Simulation summary

compound; theory; remark; result
In2Se3-down on GaS; HSE06 with r2SCAN's spin-orbit shift; -; "computed band gap E_g of the bottom layer 3.30 eV; computed band gap E_g of the top layer 1.50 eV"
WSTe/ZrS2 bilayer; HSE06 with r2SCAN's spin-orbit shift; unreliable, as it has next to no gap; "computed band gap E_g of the bottom layer 1.98 eV; computed band gap E_g of the top layer 1.65 eV"
Bi2Te2Se/WSe2 bilayer; HSE06 with r2SCAN's spin-orbit shift; -; computed band gap E_g of the bottom layer 1.72 eV
Bi2Te2S/ZrNBr bilayer; HSE06 with r2SCAN's spin-orbit shift; -; computed band gap E_g of the bottom layer 2.58 eV
HfS2/WTe2 bilayer; HSE06 with r2SCAN's spin-orbit shift; unreliable, as it has next to no gap; "computed band gap E_g of the bottom layer 1.14 eV; computed band gap E_g of the top layer 2.01 eV"
SnSe2/WSi2N4 bilayer; HSE06 with r2SCAN's spin-orbit shift; unreliable, as it has next to no gap; "computed band gap E_g of the bottom layer 2.73 eV; computed band gap E_g of the top layer 1.45 eV"
SnS2/GaS bilayer; HSE06 with r2SCAN's spin-orbit shift; -; "computed band gap E_g of the bottom layer 3.30 eV; computed band gap E_g of the top layer 2.46 eV"
HfSe2 on SiH; HSE06 with r2SCAN's spin-orbit shift; -; "computed band gap E_g of the bottom layer 2.91 eV; computed band gap E_g of the top layer 1.13 eV"
WSSe on PtSeS; HSE06 with r2SCAN's spin-orbit shift; -; "computed band gap E_g of the bottom layer 2.11 eV; computed band gap E_g of the top layer 1.90 eV"
SnS2/TeO2 bilayer; HSE06 with r2SCAN's spin-orbit shift; -; "computed band gap E_g of the bottom layer 3.67 eV; computed band gap E_g of the top layer 2.46 eV"
WSSe/MoTeS bilayer; HSE06 with r2SCAN's spin-orbit shift; -; "computed band gap E_g of the bottom layer 1.49 eV; computed band gap E_g of the top layer 1.90 eV"
WSTe/Mo0.5W0.5Te2 bilayer; HSE06 with r2SCAN's spin-orbit shift; -; "computed band gap E_g of the bottom layer 1.29 eV; computed band gap E_g of the top layer 1.65 eV"
MoTeS/WS2 bilayer; HSE06 with r2SCAN's spin-orbit shift; -; "computed band gap E_g of the bottom layer 2.04 eV; computed band gap E_g of the top layer 1.49 eV"
MoO3 on BiOBr; HSE06 with r2SCAN's spin-orbit shift; -; "computed band gap E_g of the bottom layer 3.08 eV; computed band gap E_g of the top layer 3.04 eV"
HfSe2 on Mo0.25W0.75Te2; HSE06 with r2SCAN's spin-orbit shift; unreliable, as it has next to no gap; "computed band gap E_g of the bottom layer 1.22 eV; computed band gap E_g of the top layer 1.13 eV"
BiOI on phosphorene; HSE06 with r2SCAN's spin-orbit shift; -; "computed band gap E_g of the bottom layer 1.55 eV; computed band gap E_g of the top layer 2.01 eV"